Simulation summary

## AuIr(SO4)2 (space group C2/m)
r2SCAN results
electron effective mass: 0.91 m₀